Hf(MeCp)2Me(OMe) adsorbed on α-cristobalite SiO2(101) with 2.4 OSiMe3 and 2.4 OH per nm², associative (non-dissociative) adsorption at 0.61 nm⁻² by r2SCAN+rVV10 (remark: not checked against measurements; one of several forms of this termination) -> adsorption energy (negative if bound) -0.75 eV